- monoclinic HfO2(-111) hydroxylated to 2.3 bridged and 2.3 terminal OH groups/nm², surface Hf atom (bonded to 6 O, and to N of the adsorbate; 1.8 Å below the adsorbate-free surface's top heavy atom; one of 2 alike) beside the adsorbed product of the step O-Hf(NMe2)3* + H2O → O-Hf(NMe2)2(OH)* + HNMe2 (earlier: Hf(NMe2)4 binds at O-H and loses NMe2 as HNMe2), coverage 0.76 × 10¹⁴ cm⁻²: HSE06 ΔSCF on r2SCAN+rVV10 geometries (remark: its lab check passed, but had no case like this; the product may have lower forms; less sure for a transition metal in a compound) ΔEB(Hf 4f7/2) relative to the substrate line 0.03 eV